DFT results

[DFT-LDA] Mg3La3TlGa2 (space group P3), neutral Ga-on-Mg antisite, 27-atom cell, from the pure elements (remark: doubtful: it includes the strain energy of another functional's geometry): defect formation energy = 0.2 eV
[GGA-PBEsol] InGa4AlN6 (space group P3m1), neutral In-on-Ga antisite (site 3 of 4), 36-atom cell, from the pure elements (remark: doubtful: it includes the strain energy of another functional's geometry): defect formation energy = 1.2 eV
[PET-OMat-S+D3(BJ) (machine-learned potential)] Sb2SSeTe (space group #160), neutral Te-on-S antisite defect, 35-atom cell, from the pure elements: defect formation energy = 0.8 eV
[GGA-PBEsol] RuPdZnPb (space group #99), neutral Pd-on-Zn antisite defect, 32-atom cell, from the pure elements: defect formation energy = 0.7 eV